First-principles data

With transition-state theory on ωB97M-V//r2SCAN+rVV10, we obtain for the reaction O-H* + Hf(NMe2)4 → O-Hf(NMe2)3* + HNMe2 (Hf(NMe2)4 = tetrakis(dimethylamido)hafnium) at a full inhibitor layer of dichlorodimethylsilane (bound by SiMe2Cl2 + H* → SiC2H6Cl* + HCl; 3.3 per nm²), less one molecule per cell, on amorphous HfO2 film surface with an areal OH density of 6.7/nm² (1.19 nm² cell, gas at 10 Pa) (remark: not checked against measurements; one patch of a glass that a learned potential made; the top may be a constrained point on the way into the layer; with estimated vibrations) a log10 of the rate constant from the adsorbed state in s⁻¹ at 250 °C of 5.8, a base-10 logarithm of the reverse rate coefficient in s⁻¹ at 250 °C of 5.6 and a log10 of the reaction probability at 250 °C of -5.9.